hybrid DFT (HSE06) predicts that MoV3O8 in C2/m has a calculated band gap of 0.00 eV.